## B3-type Ga0.75Sc0.25N with La at 2.08% cation-site occupancy, stress-free, one quasi-random Ga35Sc12LaN48 cell
r²SCAN+rVV10 results
remark: not checked against measurements
total energy relative to the wurtzite structure: 60.1 meV per formula unit

## rock salt ZnO with Be on 16.7% of the cation sites, stress-free, one quasi-random Zn40Be8O48 cell
HSE06 on r²SCAN+rVV10 geometries results
remark: the same calculation in r2SCAN+rVV10 missed its lab check
total energy relative to the wurtzite structure: 327.0 meV per formula unit

## zinc blende Al0.75Sc0.25N with Zr on 18.8% of the cation sites and compensating vacancies on 6.25% of the cation sites, stress-free, one quasi-random Al24Sc12Zr9N48 cell
r²SCAN+rVV10 results
remark: not checked against measurements
total energy relative to the wurtzite structure: 155.8 meV per formula unit

## h-BN-like AlN constrained to flat layers with 25% cation-site B forming continuous columns along [0001], stress-free, Al36B12N48 cell
DFT-PBEsol results
remark: not checked against measurements
total energy relative to the wurtzite structure: 312.0 meV per formula unit

## B3-type AlN:Hf with cation-site occupancies of 12.5% Hf and 4.17% compensating vacancies, stress-free, one quasi-random Al40Hf6N48 cell
DFT (LDA) results
remark: not checked against measurements
total energy relative to the wurtzite structure: 86.7 meV per formula unit

## layered hexagonal (held flat) Al0.67Sc0.33N with Ge on 18.8% of the cation sites and compensating vacancies on 6.25% of the cation sites, stress-free, one quasi-random Al20Sc16Ge9N48 cell
DFT (LDA) results
remark: not checked against measurements
total energy relative to the wurtzite structure: 83.2 meV per formula unit

## layered hexagonal (held flat) GaN with compensating vacancies on 4.17% of the cation sites and compensating vacancies on 4.17% of the N sites, stress-free, Ga46N46 cell
DFT-PBEsol results
remark: not checked against measurements
total energy relative to the wurtzite structure: 352.5 meV per formula unit

## titanium-doped rocksalt Al0.67Sc0.33N, dopant site fraction 18.8%, compensating cation-vacancy site fraction 6.25%, stress-free, one quasi-random Al20Sc16Ti9N48 cell
r²SCAN+rVV10 results
remark: this method missed its lab check
total energy relative to the wurtzite structure: -52.0 meV per formula unit

## AlN in the flat-layer P6_3/mmc-type hexagonal structure (planarity imposed), with Be on 12.5% and Si on 12.5% of cation sites, stress-free, one quasi-random Al36Be6Si6N48 cell
DFT (r2SCAN) results
remark: not checked against measurements
total energy relative to the wurtzite structure: 279.0 meV per formula unit

## rock salt AlN with Li on 16.7% of the cation sites and V on 16.7% of the cation sites, stress-free, one quasi-random Al32Li8V8N48 cell
HSE06 on r²SCAN+rVV10 geometries results
remark: the same calculation in r2SCAN+rVV10 missed its lab check; a structure wasn't relaxed in its final electronic state; a structure has almost no gap, so the k-mesh may be too coarse; sensitive to the k-mesh or electronic state
total energy relative to the wurtzite structure: 31.7 meV per formula unit

## Ca/Si co-doped rocksalt AlN with 12.5% Ca and 12.5% Si on the cation sites, stress-free, one quasi-random Al36Ca6Si6N48 cell
DFT (r2SCAN) results
remark: the same calculation in r2SCAN+rVV10 missed its lab check
total energy relative to the wurtzite structure: 455.1 meV per formula unit

## layered hexagonal (held flat) AlN with Zn on 25% of the cation sites and V on 12.5% of the cation sites, stress-free, one quasi-random Al30Zn12V6N48 cell
DFT (r2SCAN) results
remark: not checked against measurements
total energy relative to the wurtzite structure: 193.0 meV per formula unit

## B3-type GaN with Er at 50% cation-site occupancy, stress-free, one quasi-random Ga24Er24N48 cell
DFT (r2SCAN) results
remark: not checked against measurements
total energy relative to the wurtzite structure: 119.9 meV per formula unit

## rock-salt GaN doped with 25 at.% Lu (cation basis), stress-free, one quasi-random Ga36Lu12N48 cell
r²SCAN+rVV10 results
remark: this method missed its lab check
total energy relative to the wurtzite structure: 522.9 meV per formula unit

## zinc-blende Al0.83Sc0.17N with charge-compensating vacancies on 4.17% of the cation sublattice and 4.17% of the N sublattice, stress-free, one quasi-random Al38Sc8N46 cell
DFT (LDA) results
remark: not checked against measurements
total energy relative to the wurtzite structure: 72.4 meV per formula unit

## rock salt GaN with Ca on 4.17% of the cation sites and Si on 4.17% of the cation sites, stress-free, one quasi-random Ga44Ca2Si2N48 cell
DFT (LDA) results
remark: the same calculation in r2SCAN+rVV10 missed its lab check
total energy relative to the wurtzite structure: 793.1 meV per formula unit

## layered hexagonal (held flat) Al0.75Sc0.25N with In on 4.17% of the cation sites, stress-free, one quasi-random Al34Sc12In2N48 cell
r²SCAN+rVV10 results
remark: not checked against measurements
total energy relative to the wurtzite structure: 141.4 meV per formula unit

## Ga-substituted Al0.83Sc0.17N in the layered hexagonal phase, kept flat, with Ga at 50% cation-site occupancy, stress-free, one quasi-random Ga24Al16Sc8N48 cell
HSE06 on r²SCAN+rVV10 geometries results
remark: not checked against measurements
total energy relative to the wurtzite structure: 287.9 meV per formula unit

## Ca/Zr co-doped rocksalt AlN with 25% Ca and 25% Zr on the cation sites, stress-free, one quasi-random Al24Ca12Zr12N48 cell
r²SCAN+rVV10 results
remark: this method missed its lab check
total energy relative to the wurtzite structure: 87.3 meV per formula unit

## rock salt AlN with Hf on 8.33% of the cation sites and C on 8.33% of the anion sites, stress-free, one quasi-random Al44Hf4C4N44 cell
DFT (r2SCAN) results
remark: the same calculation in r2SCAN+rVV10 missed its lab check
total energy relative to the wurtzite structure: 339.6 meV per formula unit

## Mg/O co-substituted zinc-blende Al0.67Sc0.33N with cation-site Mg and anion-site O fractions of 2.08% and 2.08% respectively, stress-free, one quasi-random Al31Sc16MgN47O cell
DFT-PBEsol results
remark: not checked against measurements
total energy relative to the wurtzite structure: 103.5 meV per formula unit

## B3-type AlN with B at 20.8% cation-site occupancy, stress-free, one quasi-random Al38B10N48 cell
r²SCAN+rVV10 results
remark: not checked against measurements
total energy relative to the wurtzite structure: 50.3 meV per formula unit

## zinc blende Al0.75Sc0.25N with B on 4.17% of the cation sites, stress-free, one quasi-random Al34Sc12B2N48 cell
r²SCAN+rVV10 results
remark: not checked against measurements
total energy relative to the wurtzite structure: 92.0 meV per formula unit

## halite-structured AlN with a cation-site Mg occupancy of 2.08% and an anion-site O occupancy of 2.08%, stress-free, one quasi-random Al47MgN47O cell
HSE06 on r²SCAN+rVV10 geometries results
remark: the same calculation in r2SCAN+rVV10 missed its lab check
total energy relative to the wurtzite structure: 280.1 meV per formula unit